First-principles data

1. amorphous InGaZnO₄ with a low mass density of 5.53 g cm⁻³, O atom (bonded to 3 In; 1.82 Å from the defect) at an O vacancy holding two H (charge +2; as one H on metal and a hydroxyl; the missing O was bonded to 3 In and 1 Ga; nearest metals Ga at 1.9 Å, In at 2.3 Å, In at 2.4 Å, In at 2.6 Å and In at 3.5 Å): r²SCAN (remark: not checked against measurements; a learned potential made the glass; includes a lasting rearrangement of the glass; without the cell's charged background, about 0.2 eV higher per unit of positive charge; with the core hole its sign may differ) initial-state O 1s binding-energy shift (relative to its element's mean in the defect-free film) 0.02 eV, initial-state O 1s binding-energy shift (relative to the same atom without the defect) 0.42 eV